DFT results

| crystal | symmetry | method | result |
|---|---|---|---|
| Al2WO6 | P4_2/mnm, No. 136 | DFT (r2SCAN) | theoretical bandgap energy 2.01 eV |
| NaW5ReAsTe7(001) surface | P1, No. 1 | DFT (r2SCAN) | r2SCAN molecular adsorption energy of CH4 -0.15 eV |
| Cs3Sr2Ta3O10(001) surface | I4/m, No. 87 | r2SCAN+rVV10 | E_surf 0.10 J/m² |
| delta-Sb2Te | - | r2SCAN+D4 | crystallographic density D_x 6.59 g cm⁻³; DOS(E_F) 0.113 per eV per atom |
| CaCo7F16 | I422, No. 97 | r2SCAN+U | volume per atom 10.8 Å³ per atom |
| Sc6Ti7N12 | R-3, No. 148 | DFT (r2SCAN) | elastic shear modulus 172 GPa; Young's modulus (Y) 416 GPa |
| Ta4MnAl7 | R-3m, No. 166 | DFT (r2SCAN) | crystallographic density D_x 8.77 g cm⁻³; formation energy ΔE_cp relative to the most competing phases 10 meV atom⁻¹; atomisation energy per atom 5.37 eV atom⁻¹; DOS(E_F) 0.31 per eV per atom |
| MnPd3Zn2(001) surface | P2/m, No. 10 | DFT (r2SCAN) | r2SCAN molecular adsorption energy of H2S -0.34 eV |
| KSrSc2Zn8 | P6/mmm, No. 191 | r2SCAN+rVV10 | crystallographic density D_x 4.80 g cm⁻³; formation energy ΔE_cp relative to the most competing phases 58 meV atom⁻¹; atomisation energy per atom 2.32 eV atom⁻¹; DOS(E_F) 0.53 per eV per atom |
| NaLaRuH6 | F-43m | DFT (r2SCAN) | K_0 62 GPa |
| Co3SeS5 | P2_1, No. 4 | DFT (r2SCAN) | E_form -0.41 eV atom⁻¹ |
| Sc18Sn4N17 | P-3m1 | r2SCAN+rVV10 | crystallographic density D_x 4.96 g cm⁻³; formation energy ΔE_cp relative to the most competing phases 20 meV atom⁻¹; atomisation energy per atom 6.38 eV atom⁻¹; DOS(E_F) 0.13 per eV per atom |